[HSE] In3As2Sb (Cmc21), (110) surface, 13.0 Å film: computed bandgap energy = 1.22 eV
[GGA-PBEsol] Zr6MnS2 (P31m), neutral S vacancy, 27-atom cell: mean radial displacement of the defect's first coordination shell (positive outward) = 0.054 Å, maximum host-atom displacement = 0.161 Å